First-principles data

compound & symmetry & case & functional & remark & result \\
\hline
AuNi$_{5}$ & Cmmm, no. 65 & - & r²SCAN & doubtful & V/N 11.8 Å^3/atom \\
Zn$_{3}$Se$_{2}$Te & Imm2, no. 44 & -1.5% biaxial strain in the (001) plane & HSE06 & - & calculated energy gap 2.06 eV \\
MgGa$_{2}$SnO$_{6}$ & R3, no. 146 & - & GGA-PBEsol & - & incompressibility 182 GPa \\
Cd$_{2}$Mg$_{2}$SSe$_{3}$ & P3m1, no. 156 & - & LDA & - & formation enthalpy -0.93 eV per atom \\
AgHg$_{2}$BSe$_{4}$ & I$\bar{4}$, no. 82 & - & PET-OMat-S (machine-learned potential) & - & minimum optical phonon frequency ω$_{min}$ at the Γ point (imaginary modes negative) 19.38 cm^-1 \\
LiHf$_{4}$InC$_{2}$ & P$\bar{6}$m2, no. 187 & - & GGA-PBEsol & - & C$_{33}$ 134.3 GPa; C$_{44}$ 23.32 GPa; VRH Poisson's ratio 0.254; polycrystalline P-wave velocity 3.959 km s⁻¹; transverse sound velocity v$_{t}$ of the polycrystalline aggregate 2.274 km s⁻¹; θ$_{D}$ from elastic constants 289.6 K \\
HfRuC & P$\bar{6}$2m, no. 189 & - & HSE06 & doubtful: it includes the strain energy of another functional's geometry & formation enthalpy -0.41 eV per atom \\
BaCa$_{3}$Zn$_{4}$Ge$_{4}$ & C2/m, no. 12 & - & r²SCAN & - & density of states within about 0.4 eV of the Fermi energy 0.195 states/eV per atom \\